DFT results

Task: estimate the r2SCAN meta-GGA result for an O atom (bonded to 3 In and 1 Ga; to 2 In and 1 Ga without the defect; 2.53 Å from the defect) at an O vacancy holding one H (charge -1; as H on metal; the missing O was bonded to 1 In, 1 Ga and 2 Zn; nearest metals Zn at 1.7 Å, Zn at 1.8 Å, Ga at 1.8 Å, In at 2.6 Å and Zn at 3.3 Å) in amorphous InGaZnO4 (cooled at 270 K/ps) (remark: not checked against measurements; a learned potential made the glass; it may ionize in a larger cell; metals trap two of the electrons, and in HSE06 such forms are almost never as stable as charge +1; without the cell's charged background, about 0.2 eV higher per unit of positive charge; with the core hole its sign may differ).
Answer: initial-state O 1s binding-energy shift (relative to its element's mean in the defect-free film) 0.10 eV and initial-state O 1s binding-energy shift (relative to the same atom without the defect) 0.13 eV

Q: What does r2SCAN meta-GGA give for an O atom (bonded to 3 In; to 4 In without the defect; 2.46 Å from the defect) at an O vacancy holding two H (charge +2; as one H on metal and a hydroxyl; the missing O was bonded to 4 In; nearest metals In at 2.0 Å, In at 2.1 Å, In at 2.4 Å, In at 2.6 Å and In at 3.5 Å) in amorphous ternary oxide containing indium and zinc in a mole ratio of 1 to 1 (remark: not checked against measurements; a learned potential made the glass; without the cell's charged background, about 0.2 eV higher per unit of positive charge; with the core hole its sign may differ)?
A: The initial-state O 1s binding-energy shift (relative to its element's mean in the defect-free film) is -0.13 eV and the initial-state O 1s binding-energy shift (relative to the same atom without the defect) is 0.12 eV.

Task: estimate the r2SCAN meta-GGA result for an O atom (bonded to 3 Ga; 3.14 Å from the defect) at an O vacancy holding one H (charge -1; as H on metal; the missing O was bonded to 2 Ga and 1 Zn; nearest metals Ga at 1.2 Å, Ga at 1.8 Å, Zn at 2.5 Å, Ga at 3.3 Å and Ga at 3.3 Å) in amorphous ternary oxide containing gallium and zinc in a mole ratio of 5 to 1 (remark: not checked against measurements; a learned potential made the glass; metals trap two of the electrons, and in HSE06 such forms are almost never as stable as charge +1; without the cell's charged background, about 0.2 eV higher per unit of positive charge; with the core hole its sign may differ).
Answer: initial-state O 1s binding-energy shift (relative to its element's mean in the defect-free film) 0.39 eV and initial-state O 1s binding-energy shift (relative to the same atom without the defect) -0.09 eV

Task: estimate the r2SCAN meta-GGA result for an O atom (bonded to 2 In and 1 Ga; to 3 In and 1 Ga without the defect; 3.64 Å from the defect) at interstitial H (charge -1; as a hydroxyl; nearest metals Ga at 2.5 Å, In at 2.7 Å, Ga at 3.2 Å, In at 3.2 Å and Ga at 3.5 Å) in amorphous InGaZnO_x (In/Ga/Zn molar ratio 2/2/1) (remark: not checked against measurements; a learned potential made the glass; it may ionize in a larger cell; metals trap two of the electrons, and in HSE06 such forms are almost never as stable as charge +1; includes a lasting rearrangement of the glass; without the cell's charged background, about 0.2 eV higher per unit of positive charge; with the core hole its sign may differ).
Answer: initial-state O 1s binding-energy shift (relative to its element's mean in the defect-free film) -0.49 eV and initial-state O 1s binding-energy shift (relative to the same atom without the defect) -0.75 eV

Q: What does r2SCAN meta-GGA give for an O atom (bonded to 2 In and 1 Ga; 2.78 Å from the defect) at an O vacancy (charge +2; the missing O was bonded to 4 In; nearest metals In at 2.0 Å, In at 2.3 Å, In at 2.4 Å, In at 2.4 Å and Ga at 3.3 Å) in amorphous InGaZnO_x (In/Ga/Zn molar ratio 3/1/2) (remark: not checked against measurements; a learned potential made the glass; includes a lasting rearrangement of the glass; without the cell's charged background, about 0.2 eV higher per unit of positive charge; with the core hole its sign may differ)?
A: The initial-state O 1s binding-energy shift (relative to its element's mean in the defect-free film) is 0.51 eV and the initial-state O 1s binding-energy shift (relative to the same atom without the defect) is 0.05 eV.

Q: What does r2SCAN meta-GGA give for interstitial H (charge -1) in amorphous In-Ga-Zn oxide (In:Ga:Zn = 2:1:1) (remark: not checked against measurements; a learned potential made the glass; without the cell's charged background, about 0.2 eV higher per unit of positive charge; with the core hole its sign may differ; some sites include a lasting rearrangement of the glass; most sites probably have a lower form)?
A: The initial-state O 1s binding-energy shift (averaged over the O within 4 Å of the defect, relative to the same atoms without it, mean over 27 sites) is -0.10 eV, the initial-state O 1s binding-energy shift (averaged over the O within 4 Å of the defect, relative to the same atoms without it, lowest of 27 sites) is -0.21 eV and the initial-state O 1s binding-energy shift (averaged over the O within 4 Å of the defect, relative to the same atoms without it, highest of 27 sites) is 0.16 eV.

Task: estimate the r2SCAN meta-GGA result for an O atom (bonded to 2 In and 2 Zn; 3.73 Å from the defect) at an O vacancy (charge 0; the missing O was bonded to 2 In and 2 Zn; nearest metals In at 2.0 Å, Zn at 2.0 Å, Zn at 2.1 Å, In at 2.4 Å and Zn at 3.4 Å) in amorphous In-Zn oxide (In:Zn = 1:2) (remark: not checked against measurements; a learned potential made the glass; it may ionize in a larger cell; with the core hole its sign may differ).
Answer: initial-state O 1s binding-energy shift (relative to its element's mean in the defect-free film) 0.14 eV and initial-state O 1s binding-energy shift (relative to the same atom without the defect) 0.02 eV

Q: What does r2SCAN meta-GGA give for an O atom (bonded to 1 In, 1 Ga and 1 Zn; 3.00 Å from the defect) at an O vacancy holding one H (charge +1; as H on metal; the missing O was bonded to 1 Ga and 2 Zn; nearest metals Zn at 1.7 Å, Zn at 1.8 Å, Ga at 2.6 Å, Zn at 3.1 Å and Ga at 3.2 Å) in amorphous InGaZnO_x (In/Ga/Zn molar ratio 1/1/2) (remark: not checked against measurements; a learned potential made the glass; without the cell's charged background, about 0.2 eV higher per unit of positive charge; with the core hole its sign may differ)?
A: The initial-state O 1s binding-energy shift (relative to its element's mean in the defect-free film) is -0.38 eV and the initial-state O 1s binding-energy shift (relative to the same atom without the defect) is 0.10 eV.

Task: estimate the r2SCAN meta-GGA result for an O atom (bonded to 3 Ga and 1 Zn; to 3 Ga without the defect; 3.33 Å from the defect) at an O vacancy (charge +2; the missing O was bonded to 1 In, 1 Ga and 1 Zn; nearest metals Zn at 1.7 Å, Ga at 2.0 Å, In at 2.3 Å, Ga at 2.6 Å and Ga at 2.8 Å) in amorphous InGaZnO_x (In/Ga/Zn molar ratio 1/3/2) (remark: not checked against measurements; a learned potential made the glass; without the cell's charged background, about 0.2 eV higher per unit of positive charge; with the core hole its sign may differ).
Answer: initial-state O 1s binding-energy shift (relative to its element's mean in the defect-free film) 0.49 eV and initial-state O 1s binding-energy shift (relative to the same atom without the defect) -0.06 eV

Task: estimate the r2SCAN meta-GGA result for an O atom (bonded to 2 In and 1 Zn; 3.42 Å from the defect) at interstitial H (charge -1; as H on metal; nearest metals In at 1.8 Å, In at 2.2 Å, Zn at 2.4 Å, In at 2.5 Å and In at 3.1 Å) in amorphous InGaZnO_x (In/Ga/Zn molar ratio 4/2/3) (remark: not checked against measurements; a learned potential made the glass; usually not the lowest form at this charge; without the cell's charged background, about 0.2 eV higher per unit of positive charge; with the core hole its sign may differ).
Answer: initial-state O 1s binding-energy shift (relative to its element's mean in the defect-free film) -0.45 eV and initial-state O 1s binding-energy shift (relative to the same atom without the defect) -0.19 eV

Task: estimate the r2SCAN meta-GGA result for an O atom (bonded to 4 Zn; 2.34 Å from the defect) at an O vacancy (charge 0; the missing O was bonded to 4 Zn; nearest metals Zn at 1.5 Å, Zn at 1.6 Å, Zn at 2.3 Å, Zn at 2.4 Å and Zn at 3.6 Å) in amorphous Ga-Zn oxide (Ga:Zn = 1:5) (remark: not checked against measurements; a learned potential made the glass; with the core hole its sign may differ).
Answer: initial-state O 1s binding-energy shift (relative to its element's mean in the defect-free film) 0.27 eV and initial-state O 1s binding-energy shift (relative to the same atom without the defect) 0.10 eV

Task: estimate the r2SCAN meta-GGA result for an O atom (bonded to 4 Zn; 3.68 Å from the defect) at interstitial H (charge -1; as H on metal; nearest metals Zn at 1.7 Å, Zn at 1.8 Å, In at 2.7 Å, Zn at 2.7 Å and Zn at 2.9 Å) in amorphous ternary oxide containing indium and zinc in a mole ratio of 1 to 3 (remark: not checked against measurements; a learned potential made the glass; usually not the lowest form at this charge; without the cell's charged background, about 0.2 eV higher per unit of positive charge; with the core hole its sign may differ).
Answer: initial-state O 1s binding-energy shift (relative to its element's mean in the defect-free film) -0.18 eV and initial-state O 1s binding-energy shift (relative to the same atom without the defect) -0.11 eV

Q: What does r2SCAN meta-GGA give for an O atom (bonded to 2 In and 2 Zn; 2.47 Å from the defect) at an O vacancy holding two H (charge 0; as two H on metals; the missing O was bonded to 3 In and 1 Ga; nearest metals Ga at 1.9 Å, In at 2.3 Å, In at 2.6 Å, In at 2.6 Å and Ga at 3.3 Å) in amorphous InGaZnO_x (In/Ga/Zn molar ratio 2/1/2) (remark: not checked against measurements; a learned potential made the glass; with the core hole its sign may differ)?
A: The initial-state O 1s binding-energy shift (relative to its element's mean in the defect-free film) is -0.31 eV and the initial-state O 1s binding-energy shift (relative to the same atom without the defect) is -0.11 eV.

Task: estimate the r2SCAN meta-GGA result for an O atom (bonded to 2 In and 1 Ga; 3.07 Å from the defect) at an O vacancy holding one H (charge -1; as H on metal; the missing O was bonded to 3 In and 1 Ga; nearest metals Ga at 2.3 Å, In at 2.3 Å, In at 2.4 Å, In at 2.5 Å and Zn at 3.1 Å) in amorphous InGaZnO_x (In/Ga/Zn molar ratio 1/2/1) (remark: not checked against measurements; a learned potential made the glass; it may ionize in a larger cell; metals trap two of the electrons, and in HSE06 such forms are almost never as stable as charge +1; includes a lasting rearrangement of the glass; without the cell's charged background, about 0.2 eV higher per unit of positive charge; with the core hole its sign may differ).
Answer: initial-state O 1s binding-energy shift (relative to its element's mean in the defect-free film) -0.33 eV and initial-state O 1s binding-energy shift (relative to the same atom without the defect) -0.03 eV

Q: What does r2SCAN meta-GGA give for an O atom (bonded to 3 In; 3.13 Å from the defect) at an O vacancy holding two H (charge 0; as two H on metals; the missing O was bonded to 3 In and 1 Ga; nearest metals In at 2.2 Å, In at 2.2 Å, In at 2.2 Å, Ga at 2.3 Å and In at 3.1 Å) in amorphous InGaZnO_x (In/Ga/Zn molar ratio 4/1/1) (remark: not checked against measurements; a learned potential made the glass; with the core hole its sign may differ)?
A: The initial-state O 1s binding-energy shift (relative to its element's mean in the defect-free film) is -0.41 eV and the initial-state O 1s binding-energy shift (relative to the same atom without the defect) is 0.07 eV.

Task: estimate the r2SCAN meta-GGA result for an O atom (of a hydroxyl; neighbours Ga at 1.89 Å (which has 4 O), Zn at 2.06 Å (4 O); H at 0.965 Å; 0.97 Å from the defect) at interstitial H (charge +1; as a hydroxyl; nearest metals Ga at 2.4 Å, Zn at 2.6 Å, Zn at 2.7 Å, Zn at 2.8 Å and Ga at 3.2 Å) in amorphous In-Ga-Zn oxide (In:Ga:Zn = 1:3:6) (remark: not checked against measurements; a learned potential made the glass; without the cell's charged background, about 0.2 eV higher per unit of positive charge; with the core hole its sign may differ).
Answer: initial-state O 1s binding-energy shift (relative to its element's mean in the defect-free film) 0.94 eV and initial-state O 1s binding-energy shift (relative to the same atom without the defect) 1.30 eV